DFT results

| Compound | Space group | System | Functional | Remark | Surface energy [J/m2] |
|---|---|---|---|---|---|
| PtSnSe(201) surface | P2₁3 | - | r2SCAN+rVV10 | - | 1.29 |
| BeGaAlO₄(111) surface | Pnma | - | DFT-r2SCAN | - | 1.84 |
| TiVC₂(10-11) surface | P6₃/mmc | - | DFT-r2SCAN | - | 2.47 |
| Hg2AuPO4 | Pbam | (210) surface | DFT-r2SCAN | - | 0.51 |
| AlGe₈As(11-20) surface | R3m | - | r2SCAN+rVV10 | - | 1.27 |
| SrIr₂O₆(0001) surface | P-31m | - | DFT-r2SCAN | may be polar | 1.08 |
| Hf₅Al₃N(10-11) surface | P6₃/mcm | - | DFT-r2SCAN | - | 2.08 |
| Ti₅Ta₇C₈(20-25) surface | R3m | - | DFT-r2SCAN | - | 2.35 |
| KMgPO4 | Pna21 | (110) surface | DFT-r2SCAN | - | 0.71 |
| Sc₂GaGeO₂(103) surface | P4/mmm | - | DFT-PBEsol | - | 0.91 |
| Cs₈AlO₄(101) surface | I-42m | - | DFT-r2SCAN | - | 0.03 |
| chalcopyrite CdSnAs₂(102) surface | - | - | r2SCAN+rVV10 | - | 0.70 |
| MoTe₃O₉(10-10) surface | P31c | - | r2SCAN+rVV10 | - | 0.55 |
| NaSrI₂Br(010) surface | Pnma | - | DFT-r2SCAN | - | 0.22 |
| In₄Al₁₅BAs₂₀(20-1) surface | P1 | - | r2SCAN+rVV10 | - | 0.81 |
| Au₂Hg(010) surface | Immm | - | r2SCAN+rVV10 | - | 0.97 |
| CeBi₆O₁₂(111) surface | P1 | - | DFT-r2SCAN | - | 0.59 |
| In₂GaAlP₄(100) surface | I-42m | - | DFT-r2SCAN | - | 0.97 |
| PbS₃(10-1) surface | P2₁/m | - | r2SCAN+rVV10 | - | 0.30 |
| Cr₃CN₂(102) surface | P4/mmm | - | DFT-r2SCAN | - | 1.89 |
| Sc₃TaB₆(001) surface | Amm2 | - | DFT-r2SCAN | - | 2.03 |
| Ta₄CN₃(11-20) surface | P-6m2 | - | DFT-r2SCAN | - | 2.95 |
| CaSi(BO3)2 | R-3 | (01-18) surface | DFT-r2SCAN | - | 0.94 |
| VW | Cmmm | (151) surface | DFT-PBEsol | - | 3.47 |